BaSrHf2O6 in Fm-3m by MACE-MPA-0 (machine-learned potential) -> shear modulus (Hill average) 98.65 GPa, Young's modulus (Hill average) 246.1 GPa, elastic constant C11 316.9 GPa, elastic constant C12 84.77 GPa, elastic constant C44 88.49 GPa, Poisson's ratio (Hill average) 0.247
VMo3N2 in C2/m by PET-OMat-S (machine-learned potential) -> shear modulus (Hill average) 122.1 GPa, Young's modulus (Hill average) 318.8 GPa, Poisson's ratio (Hill average) 0.305, longitudinal speed of sound in a polycrystal 7.139 km/s, transverse speed of sound in a polycrystal 3.780 km/s, elastic Debye temperature 551.3 K
zincblende tin monocarbide by r²SCAN -> shear modulus (Hill average) 92.58 GPa, Young's modulus (Hill average) 226.5 GPa, elastic constant C11 216.1 GPa, elastic constant C12 96.60 GPa, elastic constant C44 124.2 GPa
wurtzite InAs in P63mc by PET-MAD-S 1.6 (machine-learned potential) -> shear modulus (Hill average) 26.83 GPa, Young's modulus (Hill average) 69.46 GPa, elastic constant C11 94.24 GPa, elastic constant C12 41.72 GPa, elastic constant C13 30.86 GPa, elastic constant C33 111.7 GPa [experimental value: InAs (F-43m): shear modulus 28 GPa, Young's modulus 74 GPa]
LiNbO3-type MgTiO3 in R3c by MACE-MPA-0 (machine-learned potential) -> shear modulus (Hill average) 75.70 GPa, Young's modulus (Hill average) 195.3 GPa, elastic constant C11 296.7 GPa, elastic constant C12 116.6 GPa, elastic constant C13 83.87 GPa, elastic constant C33 245.8 GPa
CsYCdN2 in P-4m2 by PET-MAD-S 1.6 (machine-learned potential) -> shear modulus (Hill average) 19.75 GPa, Young's modulus (Hill average) 51.05 GPa, elastic constant C11 95.06 GPa, elastic constant C12 48.19 GPa, elastic constant C13 12.12 GPa, elastic constant C33 58.42 GPa
Mg2SSe in R3m by GGA-PBEsol -> shear modulus (Hill average) 16.58 GPa, Young's modulus (Hill average) 45.02 GPa, elastic constant C11 80.85 GPa, elastic constant C12 41.20 GPa, elastic constant C13 35.81 GPa
FeCo2NiB2 in Cm by PET-OMat-S (machine-learned potential) -> shear modulus (Hill average) 109.4 GPa, Young's modulus (Hill average) 286.9 GPa, Poisson's ratio (Hill average) 0.311, longitudinal speed of sound in a polycrystal 7.058 km/s, transverse speed of sound in a polycrystal 3.693 km/s, elastic Debye temperature 596.5 K